Simulation summary

When tetragonal Bi₂NaPu (#123) is calculated with DFT-HSE06, the magnetic moment is 1.49 μB per atom.

We ran DFT-r2SCAN on orthorhombic CsF₆HgIr (#74) and found that its magnetic moment is 0.00 μB per atom.

We ran r2SCAN+rVV10 on triclinic AgF₇Tc (#1) and found that its magnetic moment is 0.11 μB per atom.

When LiNdPb6 (Fm-3m) is calculated with DFT-r2SCAN (remark: 4f moments left out), the magnetic moment is 0.00 μB per atom.

When monoclinic CK₂N₂ (#12) is calculated with PBE0, the magnetic moment is 0.00 μB per atom.

When TiFeAs (F-43m) is calculated with DFT-r2SCAN, the magnetic moment is 0.33 μB per atom.

When tetragonal O₆SrTa₂ (#123) is calculated with DFT-HSE06, the magnetic moment is 0.00 μB per atom.

We ran r2SCAN+rVV10 on rhombohedral BBe₂BrO₃ (#146) and found that its magnetic moment is 0.00 μB per atom.

We ran DFT-r2SCAN on ThNi2Pt3 (P6/mmm) and found that its magnetic moment is 0.00 μB per atom.

We ran r2SCAN+U+rVV10 on monoclinic O₃V₂ and found that its magnetic moment is 0.00 μB per atom.

We ran r2SCANh on monoclinic BaGe₂S₃Se₂ (#5) and found that its magnetic moment is 0.00 μB per atom.

We ran r2SCAN+U on orthorhombic FFeO₃P (#36) and found that its magnetic moment is 0.00 μB per atom.